Computed values

Ag2GaBS4 in I-4 by r²SCANh → net magnetic moment μ 0.0 Bohr magnetons per atom